Task: estimate the r²SCAN result for LiMn2Ir4Si2 (lithium manganese iridium silicide) in I4/mmm.
Answer: atomic volume 14.9 Å³ per atom

Task: estimate the r2SCAN+U result for MnCrO3 in P-1.
Answer: total magnetic moment per atom 0.00 μB per atom